Task: estimate the r²SCAN result for Hg₂Rh₄Mg₅ in R-3m.
Answer: theoretical density 8.84 g/cm3, formation energy with respect to competing phases 49 meV atom⁻¹, E_coh 3.22 eV per atom and electronic DOS g(EF) 0.38 per eV per atom

Task: estimate the r²SCAN result for Lu3ScAl8 in R3m.
Answer: square root of the Fermi-surface average of v_F² 4.64 10⁵ m/s, plasma frequency for light polarized along a 4.13 eV, ωp (E ∥ b) 4.13 eV and ωp,c 3.99 eV

Task: estimate the DD-r2SCANH result for carborundum (SiC) in Pnma.
Answer: energy by which the lowest direct gap exceeds the band gap with the DD-r2SCANH functional 0.02 eV

Q: What does DD-r2SCANH with spin-orbit coupling give for TaAl₃N₄ in P6₃/mmc?
A: The theoretical bandgap energy is 2.74 eV.